First-principles data

At the DFT-PBEsol level, δ-TiU2 (remark: without LO-TO splitting) shows a highest-frequency Γ mode without LO–TO splitting of 235 cm^-1.
At the PET-OMAD-S (machine-learned potential) level, GaIn5N5As (P3m1) shows a ΔEf of 0.01 eV atom⁻¹.
At the DFT-PBEsol level, BiKSTe (Cm) shows an electron band mass of 0.43 m_0.
According to rVV10, La2SiBr2 (R-3m) (remark: doubtful) has an orientationally averaged effective hole mass (harmonic average) of 0.854 m_0.
According to GFN1-xTB (tight binding), GaIn4BN6 (P3) (remark: without LO-TO splitting) has a highest-frequency Γ mode without LO–TO splitting of 759 cm^-1.
At the rev-vdW-DF2 level, AlTeF (P-1) shows a Hill-averaged shear modulus GH of 13.18 GPa, an isotropic Young's modulus in the Voigt–Reuss–Hill (VRH) scheme of 33.04 GPa and a νH of 0.253.
According to WC, AlFe2 (P-3m1) has a net spin moment of 1.43 μ_B/atom.
According to GW (G0W0@r2SCAN), AsS2 (C2/m) (-1% uniaxial strain along [010]) has a calculated smallest direct gap of 2.144 eV.
According to DFT-PBEsol, CeSF (P4/nmm) has a degree of spin polarisation around EF of 95.60 % and a largest on-site spin moment of 0.867 μ_B.
At the MACE-MPA-0 (machine-learned potential) level, VSTe (I212121) shows a ΔEf of -0.35 eV atom⁻¹.
At the DFT-PBEsol level, Sn2Cu3Co3 (Amm2) shows a ΔEf of 0.04 eV atom⁻¹.
At the r2SCAN+D4 level, kyanite (Al2SiO5) (-2.4% uniaxial strain along [100]) shows a calculated band gap of 6.77 eV. Experiment gives unstrained Al2SiO5 (kyanite, P-1) a band gap of 9.4 eV (300 K, normal-incidence specular reflectance).
At the DFT-PBEsol level, GaCr7 (I4/mmm) (remark: doubtful) shows a density of states within about 0.2 eV of the Fermi energy of 0.586 states/eV per atom, a degree of spin polarisation around EF of 5.10 %, a Hill-averaged shear modulus GH of 113.5 GPa, an isotropic Young's modulus in the Voigt–Reuss–Hill (VRH) scheme of 266.2 GPa, a C11 of 253.7 GPa and a C12 of 18.28 GPa.
According to WC, defect chalcopyrite In2HgTe4 (I-4) has a calculated band gap of 0.46 eV. Measurements on In2HgTe4 (I-4) find a band gap of 0.86 eV (defect chalcopyrite, 298 K, structure assignment uncertain).
At the DFT (LDA) level, MnS (R-3m) (on the lattice of MnSe) shows an orientationally averaged effective hole mass (harmonic average) of 0.336 m_0 and a largest on-site spin moment of 4.571 μ_B. Measurements on unstrained MnS (α, Fm-3m) find an ordered moment of 5 μB (for Mn, low temperature, neutron diffraction).
According to DFT-r2SCAN, Ir3Sc4 (R-3m) (-1% uniaxial strain along [11-20]) has a cell volume per atom of 18.5 Å^3/atom.
At the DFT-r2SCAN level, Al3CoY3Si2 (P-62m) (+4.5% shear strain between [0001] and [1-100]) shows a mean nearest-neighbor separation of 2.666 Å, a shortest bond length from Co to its first coordination sphere of 2.549 Å and a distance from cobalt to the furthest atom in its first coordination sphere of 2.776 Å.
At the GLLB-SC level, wurtzite ZnSe (P63mc) (+3% uniaxial strain along [11-20]) shows an electron band mass of 0.12 m_0. Measurements on unstrained ZnSe (F-43m) find an electron mass of 0.14 m_e (298 K).
At the PET-MAD-S 1.6 (machine-learned potential) level, Rb3AsS4 (I-43m) (remark: without LO-TO splitting) shows a highest-frequency Γ mode without LO–TO splitting of 373 cm^-1.
According to DFT-r2SCAN, VMo3 (Fm-3m) (at 2.5 GPa) has a density of states within about 0.2 eV of the Fermi energy of 0.502 states/eV per atom and a mean carrier speed at the Fermi energy of 6.790 10⁵ m/s.
At the DFT-PBEsol level, Cu2Pt3 (R-3m) (remark: without LO-TO splitting) shows a highest-frequency Γ mode without LO–TO splitting of 246 cm^-1.
According to DFT-r2SCAN, PtLuC2 (P4/nmm) has a ΔEf of -0.19 eV atom⁻¹.
At the WC level, Sr2PbS3 (Immm) shows an electron band mass of 0.23 m_0.
According to HSE06+D3, BiS2 (C2/m) has a calculated density of 6.268 g/cm³, a mean nearest-neighbor separation of 2.408 Å, a unit cell dimension a of 15.76 Å, a unit cell dimension b of 4.015 Å, a c-axis length of 11.51 Å and a conventional unit cell angle β of 127.4 °.
According to DFT-PBEsol, MnYbSb2 (P4/nmm) (spins up-down-up-down) has a mean nearest-neighbor separation of 2.859 Å.
At the DFT-r2SCAN level, LuAlH6 (R-3m) (at 2 GPa) shows a cell volume per atom of 7.8 Å^3/atom.
At the DFT-PBEsol level, Pb2HgSTe2 (I4/mmm) shows a calculated band gap of 0.00 eV.
According to SOGGA, Mn2CrMgB4 (Pmmm) (remark: doubtful: it includes the strain energy of another functional's geometry) has a ΔEf of -0.44 eV atom⁻¹.
According to DFT-PBEsol, ordered Ba1.5Ca0.5IrO4 (P-3m1) (remark: doubtful) has a ΔEf of -1.78 eV atom⁻¹.
At the rVV10 level, C23H11F5Se2S2 (P-1) shows an electron band mass of 4.53 m_0.
According to DFT-r2SCAN, Al9NiRu2Ti4 (P4mm) has a unit cell dimension a of 3.902 Å, a c-axis length of 15.50 Å, a calculated density of 4.892 g/cm³, a mean nearest-neighbor separation of 2.676 Å, a shortest bond length from Ni to its first coordination sphere of 2.613 Å and a distance from nickel to the furthest atom in its first coordination sphere of 2.760 Å.
At the DFT-r2SCAN level, PuO2 (I41/amd) shows a largest on-site spin moment of 4.211 μ_B.